Relaxed structures from a DFT study of an In vacancy near the interface of Al2O3 on In-terminated InP(001)

They can include metastable forms and reference structures, such as a clean host or a free molecule. Learned potentials proposed many of the starting structures, and made any amorphous part.

A periodic cell (Al58H2In55O98P48, charge -2, net moment 1 μB), relaxed in HSE06:
261
Lattice="11.8136 0 0 0 11.8136 0 0.3338 0.4991 31.6408" pbc="T T T"
In 6.422 5.735 0.034
In 0.498 0.129 0.109
O 7.878 10.825 0.111
In 8.971 3.084 0.185
In 11.462 6.353 0.196
In 2.744 3.341 0.273
In 6.082 0.039 0.457
In 2.928 9.107 1.004
In 8.918 9.238 0.957
P 4.51 4.766 1.58
P 7.414 1.785 1.728
P 10.283 4.674 1.71
P 1.528 1.725 1.836
P 7.304 7.496 1.794
P 1.347 7.439 1.86
P 10.636 10.786 1.895
P 4.54 10.65 2.048
In 11.808 3.212 3.223
In 5.889 3.285 3.19
In 8.968 0.318 3.265
In 3.048 6.092 3.254
In 8.833 6.097 3.295
In 2.971 0.348 3.418
In 5.967 9.016 3.408
In 0.042 9.126 3.371
P 1.53 4.641 4.708
P 10.35 7.59 4.742
P 7.473 10.602 4.714
P 4.529 1.79 4.766
P 10.344 1.821 4.778
P 7.374 4.649 4.764
P 4.408 7.603 4.801
P 1.546 10.583 4.827
In 11.841 0.321 6.228
In 11.858 6.119 6.222
In 8.873 9.09 6.228
In 6.053 0.332 6.283
In 2.999 3.205 6.25
In 8.785 3.156 6.334
In 5.934 6.137 6.262
In 3.011 9.127 6.323
P 10.463 10.501 7.622
P 1.524 1.739 7.72
P 4.484 4.649 7.726
P 10.389 4.645 7.692
P 1.507 7.611 7.715
P 7.407 7.633 7.711
P 4.542 10.594 7.703
P 7.607 1.54 7.846
In 6.048 3.096 9.094
In 3.023 0.233 9.159
In 3.009 6.129 9.187
In 8.926 6.143 9.151
In 11.854 9.088 9.236
In 11.772 3.113 9.264
In 6.041 9.186 9.272
P 10.24 1.509 10.466
P 7.652 10.714 10.46
P 4.51 1.709 10.626
P 7.456 4.646 10.613
P 1.504 4.668 10.632
P 4.51 7.603 10.63
P 10.372 7.605 10.68
P 1.517 10.598 10.655
In 9.011 3.11 11.976
In 8.82 9.15 12.04
In 6.091 11.995 11.975
In 11.78 0.312 12.063
In 3.004 3.185 12.059
In 6.008 6.127 12.104
In 11.86 6.125 12.141
In 2.986 9.062 12.053
P 4.5 10.553 13.436
P 7.472 1.751 13.516
P 1.51 1.758 13.565
P 4.493 4.641 13.557
P 10.385 4.613 13.595
P 1.523 7.633 13.614
P 7.504 7.579 13.62
P 10.351 10.543 13.573
In 5.985 9.152 14.923
In 3.046 12.041 14.862
In 8.912 0.275 15
In 5.963 3.147 15.009
In 3.014 6.103 15.007
In 11.848 3.183 15.113
In 8.954 6.056 15.117
In 11.759 9.044 15.067
P 4.638 1.468 16.427
P 4.604 7.576 16.421
P 1.416 10.735 16.355
P 7.282 10.748 16.442
P 10.393 1.644 16.609
P 7.424 4.562 16.608
P 1.571 4.681 16.562
P 10.491 7.44 16.701
In 2.948 9.094 17.419
In 8.8 9.091 17.504
In 3.038 2.918 17.628
In 6.314 6.413 17.931
In 0.301 0.449 18.125
In 8.819 2.962 18.114
In 6.036 0.335 18.404
In 0.456 6.144 18.395
O 1.489 7.92 18.367
O 7.292 8.077 18.587
O 1.495 2.021 18.771
O 7.745 1.388 19.135
O 4.401 3.292 19.158
H 9.571 3.99 19.286
O 2.686 10.102 19.302
O 8.62 10.194 19.343
O 3.345 5.961 19.679
Al 1.311 8.972 19.742
O 4.321 0.649 19.757
O 5.624 10.213 19.814
O 0.654 4.587 19.889
Al 7.126 9.265 19.896
Al 4.564 4.797 19.994
O 6.036 5.802 19.951
O 11.429 9.34 20.018
O 11.496 11.784 20.054
Al 1.092 2.913 20.221
Al 10.083 10.629 20.305
Al 3.972 10.813 20.308
O 11.69 6.937 20.631
Al 4.349 2.207 20.73
Al 7.928 1.405 20.939
O 11.39 2.45 21.016
O 6.219 2.166 21.124
Al 3.042 6.778 21.145
O 2.239 8.304 21.107
O 2.557 2.915 21.225
O 9.495 0.433 21.321
Al 0.393 5.482 21.374
O 7.129 8.205 21.373
Al 6.159 6.69 21.517
Al 10.944 8.324 21.502
O 4.715 3.996 21.587
O 9.542 9.526 21.6
O 8.5 3.041 21.696
Al 11.348 0.764 21.752
O 3.15 10.635 21.983
Al 10.226 3.234 22.133
Al 6.659 3.656 22.117
O 2.058 5.622 22.13
O 4.5 6.885 22.135
O 7.274 11.953 22.138
O 4.242 1.159 22.341
O 10.877 4.872 22.392
O 1.2 0.886 22.544
O 6.879 5.423 22.544
Al 3.021 4.056 22.584
O 9.827 7.374 22.639
Al 2.128 9.242 22.622
Al 8.434 8.551 22.668
O 0.311 9.033 22.692
Al 5.919 1.063 22.8
Al 8.922 11.507 22.993
Al 2.819 12.125 22.986
O 10.819 11.448 23.182
O 10.927 2.313 23.473
O 6.462 2.661 23.566
Al 10.199 6.002 23.643
O 1.57 3.702 23.768
O 2.852 8.088 23.783
O 8.502 9.969 23.843
Al 0.971 2.022 23.947
O 4.099 4.735 23.87
Al 3.777 6.547 23.964
O 7.564 7.697 24.021
Al 11.735 10.211 23.973
O 8.787 1.09 24.156
Al 7.179 6.005 24.239
O 1.749 10.314 24.233
O 2.743 1.208 24.54
O 8.877 5.188 24.451
O 6.106 0.422 24.581
O 11.663 6.337 24.604
Al 7.285 1.721 24.785
Al 1.133 5.084 24.865
O 5.263 6.836 24.865
Al 10.229 1.65 25.117
Al 2.357 8.953 25.244
Al 8.132 8.955 25.28
O 12.014 1.415 25.416
Al 4.978 4.562 25.393
O 6.721 4.761 25.415
O 2.563 5.939 25.382
O 10.956 9.565 25.413
O 6.316 9.569 25.586
O 9.402 7.591 25.761
Al 8.452 4.133 25.914
Al 11.316 7.757 25.876
O 10.154 3.329 26
Al 3.643 1.397 26.061
O 4.554 2.97 26.131
Al 5.366 8.164 26.054
Al 6.041 11.249 26.062
O 7.778 2.493 26.225
O 1.2 8.307 26.376
O 3.685 8.745 26.36
O 9.685 0.472 26.504
O 0.993 4.28 26.453
O 4.532 11.825 26.74
O 8.549 9.732 26.88
Al 10.23 10.525 26.884
Al 0.71 0.979 27.003
O 4.453 5.329 27.013
Al 2.571 5.089 27.144
O 11.054 6.543 27.215
Al 9.289 6.654 27.247
O 6.518 7.46 27.25
O 12.026 11.179 27.248
O 2.35 1.438 27.308
Al 11.373 3.597 27.257
O 8.595 5.064 27.448
O 6.897 12.092 27.414
Al 8.382 1.302 27.601
Al 2.557 8.088 27.749
Al 4.766 3.648 27.893
O 11.499 1.998 28.049
O 1.885 6.429 28.11
Al 7.621 8.88 28.243
Al 5.513 6.334 28.274
O 3.029 3.795 28.361
O 10.779 9.44 28.419
O 4.114 7.549 28.54
Al 5.356 12.175 28.545
O 4.845 2.078 28.625
O 6.11 4.636 28.644
Al 12.048 6.142 28.581
O 6.047 9.687 28.616
O 8.491 2.699 28.741
O 8.805 7.495 28.659
O 11.651 4.435 28.83
Al 0.376 10.377 28.783
Al 3.027 1.927 28.945
Al 7.835 4.273 28.927
O 1.967 9.532 28.851
O 9.187 12.164 29.059
O 3.66 11.946 29.33
Al 10.652 1.233 29.439
Al 5.139 8.558 29.567
Al 9.97 8.427 29.678
O 8.443 9.572 29.728
O 11.438 7.124 29.827
O 6.075 7.094 29.94
O 11.77 11.713 29.916
Al 2.997 10.508 29.97
Al 8.021 11.231 30.002
O 6.421 12.041 30.033
O 1.693 2.142 30.131
Al 0.549 3.499 30.197
O 8.079 4.843 30.633
O 10.872 2.511 30.727
O 4.138 9.373 30.709
H 4.214 3.052 30.849
O 1.271 4.74 31.204
O 10.338 8.486 31.423
O 2.096 10.844 31.427

A periodic cell (Al58H2In55O98P48, charge -3), relaxed in HSE06:
261
Lattice="11.8136 0 0 0 11.8136 0 0.3338 0.4991 31.6408" pbc="T T T"
In 6.427 5.737 0.044
In 0.49 0.106 0.14
O 7.895 10.819 0.114
In 8.976 3.091 0.205
In 11.464 6.356 0.207
In 2.748 3.336 0.286
In 6.097 0.031 0.471
In 2.943 9.105 1.016
In 8.931 9.236 0.981
P 4.518 4.758 1.579
P 7.421 1.783 1.734
P 10.295 4.67 1.721
P 1.532 1.718 1.84
P 7.315 7.492 1.802
P 1.361 7.432 1.854
P 10.643 10.78 1.92
P 4.556 10.645 2.057
In 5.895 3.281 3.205
In 8.97 0.322 3.298
In 11.806 3.185 3.253
In 3.055 6.083 3.262
In 8.846 6.098 3.315
In 2.974 0.339 3.434
In 5.994 9.023 3.436
In 0.061 9.11 3.389
P 1.54 4.627 4.706
P 10.357 7.588 4.749
P 7.51 10.586 4.743
P 4.54 1.78 4.773
P 10.369 1.786 4.814
P 7.386 4.64 4.77
P 4.426 7.594 4.797
P 1.557 10.576 4.827
In 11.87 6.117 6.218
In 11.77 0.167 6.316
In 6.077 0.325 6.296
In 8.796 3.134 6.345
In 2.993 3.184 6.26
In 5.956 6.142 6.273
In 3.018 9.115 6.317
In 9.016 9.167 6.311
P 1.503 1.706 7.697
P 10.389 4.65 7.692
P 4.47 4.662 7.717
P 1.511 7.61 7.708
P 7.438 7.655 7.688
P 4.54 10.596 7.702
P 7.588 1.562 7.88
P 10.233 10.72 7.854
In 6.023 3.121 9.081
In 8.923 6.16 9.148
In 11.78 9.166 9.076
In 3.01 0.238 9.158
In 11.77 3.097 9.24
In 2.998 6.141 9.176
In 6.058 9.188 9.25
P 10.217 1.524 10.47
P 7.633 10.735 10.47
P 4.499 1.718 10.626
P 1.493 4.667 10.621
P 7.447 4.659 10.611
P 4.509 7.613 10.62
P 10.393 7.636 10.638
P 1.49 10.578 10.614
In 11.777 0.302 12.024
In 9.006 3.13 11.971
In 2.991 3.191 12.046
In 2.966 9.073 12.019
In 8.829 9.15 12.004
In 6.067 11.998 11.975
In 6.002 6.14 12.091
In 11.846 6.145 12.104
P 4.475 10.553 13.435
P 7.463 1.76 13.513
P 1.496 1.757 13.552
P 4.486 4.647 13.551
P 10.383 4.634 13.589
P 1.517 7.637 13.601
P 7.503 7.592 13.612
P 10.344 10.547 13.562
In 5.976 9.158 14.906
In 3.028 12.045 14.852
In 8.906 0.28 14.982
In 5.955 3.154 14.998
In 3.006 6.11 14.991
In 11.753 9.047 15.047
In 11.84 3.189 15.091
In 8.945 6.066 15.106
P 4.628 1.472 16.42
P 4.598 7.581 16.416
P 1.404 10.736 16.355
P 7.276 10.751 16.437
P 10.386 1.651 16.601
P 7.416 4.566 16.605
P 1.566 4.682 16.552
P 10.486 7.446 16.698
In 2.94 9.097 17.41
In 8.793 9.094 17.495
In 3.033 2.923 17.62
In 6.307 6.417 17.923
In 0.292 0.457 18.113
In 8.815 2.968 18.103
In 6.033 0.344 18.384
In 0.447 6.144 18.376
O 1.493 7.914 18.371
O 7.292 8.075 18.588
O 1.494 2.02 18.772
O 7.742 1.391 19.132
O 4.397 3.289 19.158
H 9.564 3.983 19.29
O 2.686 10.1 19.302
O 8.62 10.191 19.344
O 3.349 5.958 19.681
Al 1.314 8.969 19.741
O 4.326 0.645 19.758
O 5.62 10.2 19.823
O 0.652 4.589 19.885
Al 7.124 9.262 19.894
Al 4.567 4.794 19.991
O 6.038 5.8 19.95
O 11.434 9.341 20.024
O 11.494 11.785 20.049
Al 1.092 2.915 20.217
Al 10.084 10.625 20.301
Al 3.975 10.807 20.305
O 11.688 6.938 20.637
Al 4.348 2.204 20.725
Al 7.928 1.404 20.933
O 11.393 2.45 21.019
O 6.219 2.166 21.124
Al 3.044 6.775 21.144
O 2.24 8.302 21.11
O 2.556 2.913 21.225
O 9.496 0.433 21.32
Al 0.392 5.481 21.37
O 7.133 8.2 21.374
Al 6.16 6.687 21.514
Al 10.947 8.325 21.505
O 4.715 3.994 21.586
O 9.544 9.527 21.602
Al 11.35 0.759 21.744
O 8.501 3.039 21.698
O 3.151 10.634 21.984
Al 10.227 3.232 22.134
Al 6.66 3.655 22.117
O 2.058 5.62 22.129
O 4.501 6.883 22.136
O 7.276 11.952 22.136
O 4.242 1.16 22.341
O 10.877 4.871 22.392
O 1.2 0.884 22.544
O 6.879 5.421 22.545
Al 3.023 4.054 22.582
O 9.829 7.374 22.643
Al 2.131 9.241 22.622
Al 8.436 8.55 22.667
O 0.314 9.031 22.696
Al 5.92 1.061 22.797
Al 8.925 11.505 22.989
Al 2.821 12.125 22.985
O 10.822 11.446 23.179
O 10.929 2.317 23.479
O 6.463 2.658 23.566
Al 10.2 6 23.645
O 1.573 3.7 23.768
O 2.855 8.087 23.784
O 8.503 9.967 23.842
Al 0.97 2.019 23.948
O 4.101 4.733 23.87
Al 3.78 6.545 23.966
O 7.568 7.694 24.022
Al 11.737 10.211 23.975
O 8.791 1.087 24.152
Al 7.178 6.004 24.241
O 1.751 10.312 24.236
O 2.744 1.206 24.54
O 8.878 5.186 24.452
O 6.11 0.417 24.577
O 11.664 6.334 24.605
Al 7.288 1.716 24.781
Al 1.135 5.081 24.866
O 5.266 6.838 24.862
Al 10.23 1.648 25.119
Al 2.359 8.95 25.246
Al 8.134 8.953 25.28
O 12.016 1.407 25.416
Al 4.979 4.553 25.393
O 6.722 4.757 25.415
O 2.564 5.938 25.38
O 10.958 9.563 25.413
O 6.318 9.566 25.583
O 9.407 7.587 25.763
Al 8.454 4.131 25.916
Al 11.318 7.754 25.88
O 10.158 3.328 26.002
Al 3.644 1.391 26.064
O 4.558 2.963 26.129
Al 5.368 8.162 26.057
Al 6.042 11.245 26.061
O 7.784 2.488 26.218
O 1.202 8.304 26.377
O 3.686 8.741 26.361
O 9.686 0.467 26.501
O 0.996 4.274 26.451
O 4.532 11.817 26.735
O 8.551 9.729 26.877
Al 10.233 10.521 26.888
Al 0.712 0.974 27.006
O 4.455 5.325 27.009
Al 2.574 5.085 27.146
O 11.058 6.538 27.218
O 6.522 7.453 27.245
O 2.352 1.433 27.308
Al 11.377 3.592 27.261
Al 9.293 6.651 27.251
O 12.029 11.174 27.251
O 8.596 5.063 27.449
O 6.899 12.09 27.41
Al 8.385 1.298 27.602
Al 2.559 8.085 27.753
Al 4.768 3.642 27.894
O 11.496 1.99 28.045
O 1.885 6.426 28.11
Al 7.622 8.879 28.242
Al 5.518 6.33 28.276
O 3.033 3.791 28.355
O 10.781 9.436 28.417
O 4.118 7.542 28.538
O 4.848 2.071 28.621
O 6.111 4.631 28.641
Al 12.05 6.136 28.59
O 6.042 9.68 28.602
Al 5.362 12.167 28.552
O 8.48 2.696 28.732
O 8.807 7.494 28.658
O 11.656 4.429 28.831
Al 0.378 10.373 28.788
Al 7.836 4.271 28.933
O 1.97 9.527 28.852
Al 3.029 1.922 28.952
O 9.196 12.164 29.058
O 3.665 11.938 29.328
Al 10.664 1.227 29.448
Al 5.142 8.554 29.567
Al 9.971 8.427 29.681
O 8.442 9.574 29.719
O 11.434 7.119 29.831
O 6.081 7.091 29.937
O 11.775 11.704 29.921
Al 3 10.503 29.977
Al 8.034 11.232 30.01
O 6.43 12.033 30.035
O 1.688 2.133 30.121
Al 0.552 3.492 30.206
O 8.085 4.842 30.632
O 10.87 2.51 30.725
O 4.143 9.368 30.708
H 4.194 3.045 30.833
O 1.28 4.737 31.198
O 10.345 8.498 31.42
O 2.103 10.837 31.433

A periodic cell (Al58H2In55O98P48, charge -1, net moment 2 μB), relaxed in HSE06:
261
Lattice="11.8136 0 0 0 11.8136 0 0.3338 0.4991 31.6408" pbc="T T T"
In 6.424 5.717 0.023
In 0.509 0.132 0.088
O 7.87 10.819 0.109
In 8.978 3.071 0.165
In 11.475 6.336 0.186
In 2.746 3.329 0.255
In 6.073 0.03 0.446
In 8.919 9.231 0.93
In 2.929 9.098 0.994
P 4.518 4.746 1.584
P 7.417 1.774 1.716
P 10.288 4.659 1.706
P 1.54 1.714 1.834
P 7.314 7.482 1.785
P 1.351 7.429 1.859
P 10.637 10.78 1.882
P 4.543 10.638 2.05
In 8.965 0.311 3.237
In 11.824 3.208 3.205
In 5.903 3.266 3.177
In 3.055 6.081 3.24
In 8.845 6.093 3.278
In 2.971 0.333 3.409
In 5.968 8.988 3.385
In 0.041 9.121 3.352
P 1.542 4.631 4.703
P 10.357 7.584 4.736
P 7.493 10.568 4.697
P 4.537 1.778 4.77
P 10.369 1.79 4.761
P 7.38 4.643 4.762
P 4.415 7.587 4.798
P 1.545 10.572 4.823
In 5.979 0.188 6.209
In 11.855 0.303 6.236
In 0.067 6.126 6.204
In 8.886 9.069 6.233
In 2.997 3.194 6.25
In 8.919 3.233 6.265
In 5.942 6.135 6.262
In 3.004 9.105 6.306
P 10.454 10.502 7.633
P 1.52 1.742 7.721
P 7.363 1.777 7.654
P 4.467 4.663 7.721
P 10.419 4.678 7.713
P 1.506 7.612 7.713
P 7.401 7.634 7.712
P 4.513 10.566 7.723
In 3.005 0.241 9.164
In 5.943 3.203 9.236
In 2.996 6.144 9.196
In 8.919 6.162 9.156
In 11.855 9.087 9.232
In 11.791 3.128 9.276
In 6.029 9.167 9.284
P 10.221 1.54 10.436
P 7.625 10.734 10.429
P 1.5 4.684 10.643
P 7.463 4.683 10.649
P 4.496 7.607 10.642
P 4.474 1.701 10.663
P 10.368 7.616 10.677
P 1.506 10.602 10.651
In 11.753 0.311 12.046
In 9.007 3.117 11.997
In 8.824 9.179 12.024
In 6.089 12.001 11.995
In 2.978 3.201 12.094
In 5.993 6.155 12.14
In 2.973 9.074 12.065
In 11.85 6.139 12.155
P 4.491 10.564 13.437
P 7.464 1.761 13.52
P 1.473 1.762 13.557
P 10.378 4.624 13.598
P 4.483 4.652 13.569
P 1.514 7.644 13.618
P 7.503 7.616 13.612
P 10.339 10.561 13.567
In 3.029 0.243 14.86
In 5.977 9.171 14.935
In 8.905 0.288 15.012
In 5.953 3.157 15.025
In 3.002 6.116 15.024
In 11.835 3.195 15.13
In 8.946 6.078 15.119
In 11.749 9.058 15.071
P 4.626 1.473 16.424
P 4.6 7.589 16.421
P 1.408 10.745 16.35
P 7.276 10.762 16.446
P 10.385 1.653 16.616
P 7.42 4.577 16.604
P 1.561 4.69 16.569
P 10.486 7.454 16.698
In 2.943 9.107 17.42
In 8.795 9.102 17.508
In 3.034 2.926 17.634
In 6.308 6.423 17.937
In 0.296 0.453 18.132
In 8.811 2.972 18.123
In 6.031 0.338 18.417
In 0.458 6.154 18.417
O 1.482 7.934 18.36
O 7.285 8.09 18.584
O 1.49 2.026 18.768
O 7.742 1.395 19.134
O 4.401 3.298 19.154
H 9.563 4.013 19.281
O 2.681 10.114 19.297
O 8.615 10.203 19.342
O 3.339 5.965 19.675
Al 1.307 8.982 19.74
O 4.314 0.657 19.752
O 5.622 10.227 19.808
O 0.653 4.587 19.89
O 6.031 5.808 19.948
Al 7.123 9.273 19.899
Al 4.559 4.801 19.994
O 11.424 9.342 20.013
O 11.494 11.787 20.055
Al 1.089 2.913 20.223
Al 10.08 10.633 20.307
Al 3.967 10.821 20.309
O 11.687 6.934 20.62
Al 4.347 2.212 20.732
Al 7.926 1.408 20.941
O 11.385 2.453 21.012
O 6.216 2.168 21.123
Al 3.04 6.781 21.143
O 2.237 8.308 21.101
O 2.557 2.916 21.223
O 9.492 0.434 21.321
Al 0.391 5.482 21.376
O 7.125 8.209 21.372
Al 6.157 6.693 21.517
Al 10.941 8.325 21.497
O 4.712 3.998 21.584
O 9.537 9.526 21.596
O 8.498 3.044 21.693
Al 11.343 0.769 21.759
O 3.148 10.635 21.979
Al 10.223 3.237 22.132
Al 6.658 3.658 22.117
O 2.056 5.625 22.128
O 4.498 6.885 22.133
O 7.272 11.954 22.139
O 4.24 1.158 22.338
O 10.876 4.874 22.393
O 1.199 0.888 22.542
O 6.877 5.425 22.542
Al 3.019 4.058 22.583
O 9.826 7.374 22.634
Al 2.127 9.242 22.619
Al 8.433 8.553 22.667
O 0.309 9.033 22.685
Al 5.916 1.064 22.801
Al 8.919 11.509 22.995
Al 2.817 12.124 22.985
O 10.816 11.448 23.183
O 10.926 2.308 23.467
O 6.459 2.662 23.566
Al 10.197 6.005 23.643
O 1.569 3.704 23.766
O 2.852 8.087 23.78
O 8.502 9.97 23.843
Al 0.972 2.023 23.945
O 4.099 4.734 23.868
Al 3.779 6.547 23.963
O 7.565 7.697 24.02
Al 11.734 10.209 23.968
O 8.784 1.092 24.157
Al 7.177 6.006 24.238
O 1.748 10.312 24.229
O 2.742 1.206 24.539
O 8.876 5.189 24.45
O 6.103 0.425 24.583
O 11.664 6.34 24.601
Al 7.282 1.725 24.786
Al 1.134 5.086 24.863
O 5.266 6.835 24.862
Al 10.23 1.648 25.113
Al 2.358 8.953 25.241
Al 8.135 8.955 25.28
O 12.015 1.42 25.415
Al 4.979 4.556 25.389
O 6.722 4.758 25.414
O 2.566 5.939 25.382
O 10.958 9.564 25.411
O 6.321 9.569 25.59
O 9.404 7.59 25.759
Al 8.452 4.133 25.909
Al 11.318 7.757 25.872
O 10.153 3.326 25.997
Al 3.645 1.393 26.057
O 4.555 2.967 26.131
Al 5.37 8.163 26.05
Al 6.043 11.249 26.061
O 7.775 2.493 26.23
O 1.203 8.306 26.376
O 3.688 8.743 26.357
O 9.688 0.472 26.505
O 0.994 4.28 26.452
O 4.535 11.824 26.744
O 8.554 9.729 26.884
Al 10.233 10.522 26.881
Al 0.712 0.977 26.998
O 4.456 5.325 27.012
Al 2.574 5.087 27.14
O 11.055 6.541 27.21
Al 9.291 6.651 27.242
O 12.027 11.178 27.245
O 2.353 1.435 27.307
Al 11.374 3.594 27.251
O 6.52 7.459 27.252
O 8.598 5.06 27.445
O 6.899 12.09 27.417
Al 8.384 1.3 27.598
Al 2.562 8.086 27.743
Al 4.768 3.646 27.891
O 11.507 1.998 28.05
O 1.891 6.427 28.109
Al 7.631 8.873 28.245
Al 5.515 6.329 28.269
O 3.03 3.793 28.363
O 10.786 9.434 28.419
O 4.12 7.549 28.539
Al 5.357 12.177 28.539
O 4.848 2.08 28.63
O 6.114 4.632 28.643
Al 12.054 6.139 28.57
O 6.065 9.684 28.634
O 8.507 2.694 28.748
O 8.811 7.486 28.66
O 11.653 4.433 28.828
O 1.972 9.53 28.849
Al 0.381 10.373 28.776
Al 3.03 1.924 28.938
Al 7.84 4.267 28.918
O 9.187 12.155 29.058
O 3.663 11.946 29.332
Al 10.649 1.228 29.43
Al 5.145 8.553 29.568
Al 9.982 8.417 29.674
O 8.457 9.562 29.739
O 11.448 7.115 29.824
O 6.073 7.084 29.945
O 11.774 11.712 29.911
Al 3.001 10.504 29.965
Al 8.017 11.22 29.994
O 6.42 12.04 30.031
O 1.707 2.144 30.142
Al 0.553 3.495 30.187
O 8.084 4.833 30.631
O 10.881 2.502 30.727
O 4.142 9.37 30.71
H 4.239 3.048 30.856
O 1.271 4.73 31.211
O 10.348 8.466 31.424
O 2.102 10.841 31.427
